Computed values

* InO4SrV (space group I4mm), under 7.5 GPa: r²SCAN (remark: doubtful: the cells may be in different spin or electronic states, so their differences needn't come from the stated change) ΔV/V -7.380 %
* Zr2N2S (space group P63/mmc), at 3 GPa: GGA-PBEsol ΔV/V -1.660 %
* In3PSb2 (space group I4/mmm), under 2 GPa: r²SCAN ΔV/V -3.096 %
* CSi2 (space group P3m1), under 2 GPa: GGA-PBEsol ΔV/V -1.420 %